Calculated properties

1:2 ordered perovskite barium magnesium tantalate, start: r²SCAN; G₀W₀@r2SCAN; lowest direct r2SCAN+G0W0 bandgap: 5.66 eV; minimum direct gap minus fundamental gap from G0W0 on top of r2SCAN: 0.24 eV
CdAlBiTe (R3m), start: r²SCAN; G₀W₀@r2SCAN; lowest direct r2SCAN+G0W0 bandgap: 0.79 eV; minimum direct gap minus fundamental gap from G0W0 on top of r2SCAN: 0.00 eV
Ga2SnTe (I-42d), start: r²SCAN; G₀W₀@r2SCAN; lowest direct r2SCAN+G0W0 bandgap: 0.52 eV; minimum direct gap minus fundamental gap from G0W0 on top of r2SCAN: 0.00 eV
Bi4SiTe7 (No. 164), start: r²SCAN; G₀W₀@r2SCAN; lowest direct r2SCAN+G0W0 bandgap: 1.01 eV; minimum direct gap minus fundamental gap from G0W0 on top of r2SCAN: 0.00 eV